DFT results

| compound | symmetry | system | theory | remark | highest Γ-point phonon frequency [cm-1] |
|---|---|---|---|---|---|
| SrLiSb | P-6m2 | with the lattice vectors of SrLiBi | HSE | without LO-TO splitting | 353 |
| vanadium disilicide (VSi2) | P6_222 | with the lattice vectors of HfSi2 | GGA-PBEsol | without LO-TO splitting | 281 |